First-principles data

Within PBEsol, H at a symmetric tilt GB (Σ11, GB plane (332), rotation axis [1-10]) in Mo (bcc) (areal solute density 1.07 atoms/nm²) (remark: the same calculation in r2SCAN missed its lab check) is found to have a minimum segregation energy over all sites, relative to the most stable bulk Mo site (negative if bound) of -0.85 eV.